Computed values

Ga3Zn2Sr (space group P6/mmm, no. 191) | r2SCAN meta-GGA | unscreened Drude ħω_p 7.33 eV | minimum Drude plasma frequency over polarization directions 7.28 eV | position of the lowest plasmon resonance 12.60 eV | LSPR quality factor −ε′/ε″ (λ = 633 nm) 0.45 | solar absorptance αs (opaque) 26 % | visible light transmittance of a 10 nm film 18 %
AlGaAuCa (space group Cmc2_1, no. 36) | r2SCAN meta-GGA | unscreened Drude ħω_p 4.60 eV | minimum Drude plasma frequency over polarization directions 4.17 eV | position of the lowest plasmon resonance 13.19 eV | LSPR quality factor −ε′/ε″ (λ = 633 nm) 0.06 | solar absorptance αs (opaque) 42 % | visible light transmittance of a 10 nm film 22 %